First-principles data

Crystal & Symmetry & Case & Theory & Result \\
\hline
delta′-Ti$_2$N & - & - & rSCAN & electronic DOS in a window of about ±0.2 eV centered on the Fermi energy 0.427 states/eV per atom \\
Ir & - & +3% biaxial strain parallel to (110), zero out-of-plane strain & MN12-SX & electronic DOS in a window of about ±0.2 eV centered on the Fermi energy 0.662 states/eV per atom; mean magnitude of the group velocity on the Fermi surface 10.12 10⁵ m/s \\
Ta4Ni3 & P6/mmm & - & BEEF-vdW & electronic DOS in a window of about ±0.2 eV centered on the Fermi energy 0.952 states/eV per atom \\
orthorhombic Ta$_3$Mo$_5$ & Imm2 & - & r²SCAN+SOC & electronic DOS in a window of about ±0.2 eV centered on the Fermi energy 0.481 states/eV per atom \\